When neutral hafnium on the antimony site in Hf2CSb (space group P6_3/mmc) (32-atom cell) is calculated with r²SCAN, the DOS within ~0.4 eV of EF is 0.503 states/eV per atom.